Formula, Space group, System, Theory, Result
Co1 Cu1 Ge1 Si1, Pmc2_1, +1.2% uniaxial strain along [010], optB88-vdW, density of states within about 0.2 eV of the Fermi energy 0.331 states/eV per atom
HgZnS2, P3m1, +0.5% biaxial strain in the (10-10) plane, Stillinger-Weber (force field), "strain-induced change in total energy 0.435 meV/atom; average in-plane normal stress (+ tensile, − compressive) 0.629 GPa"
H2 K1 Pr1, P-3m1, at 1.5 GPa, r²SCAN, density of states within about 0.2 eV of the Fermi energy 1.060 states/eV per atom; avg. Fermi velocity v_F 1.578 10⁵ m/s; spin polarization near the Fermi level 67.99 %; maximum local spin moment 2.446 μ_B
zinc-blende Si0.5Ge0.5, -, -, GGA-PBE, energy difference ΔE with respect to the P21 phase 6.54 meV/atom